Calculated properties

Crystal  Symmetry  Case  Functional  Remark  Result
wurtzite GaN (0001) slab model (space group P63mc, 6 cation layers, no substrate)  -  2×2 cell, with 3 × (F⁻ added on the positive face and H⁺ added on the negative face) per 35 Å² cell  r2SCAN+rVV10  not checked against measurements; sensitive to the arrangement of H; the k-mesh can miss a band edge  ionization energy I at the face with positive polarization charge 7.60 eV; ionization potential (IP) of the negative polar face 4.23 eV; EA (positive polar face) 5.28 eV; Eea (negatively polarised face) 1.92 eV; computed band gap (counting any surface states) 2.32 eV
Ni(CH2CHCH2)Cp adsorbed on Al/Ni-terminated NiAl(110) precovered with 3.2 I per nm²  -  0.94 nm² cell  RPBE//rev-vdW-DF2  the same calculation in rev-vdW-DF2 missed its lab check on clean surfaces  formation energy (against Ni(CH2CHCH2)Cp(g)) 0.34 eV; ΔΔE_ads vs. clean surface (positive = weaker binding) 0.16 eV
thermal ALD of CoAl on Al/Co-terminated CoAl(110) from Co(EtCp)2, then AlH3(N(CH3)3)  -  doses: 10 Pa for 2 s then 100 Pa for 10 s, with 5 s purges  a mean-field microkinetic model on r2SCAN+rVV10//rev-vdW-DF2 (worse than guessing on published processes)  this model missed its lab check; the model has no sink for the precursor's carbon, so any that stays limits growth; the slab's lower magnetic state isn't used; the cycles deposit an excess of the co-reactant's metal, with solid AlN favoured; the co-reactant alone keeps depositing its own metal  net GPC (Al, 100 °C) 46000 atoms/nm²; net GPC (Co, 100 °C) 0.0067 atoms/nm²; net GPC (Al, 200 °C) 4.3e+06 atoms/nm²; net GPC (Co, 200 °C) 0.00 atoms/nm²
cubic BAs  F-43m  interstitial H, charge -1  r2SCAN  -  hydrogen–arsenic separation for the 4th to 6th closest neighbouring arsenic atoms 2.51 angstrom; bond-stretching force constant k between H and its 4th through 6th closest As atoms 0.7 eV/Å²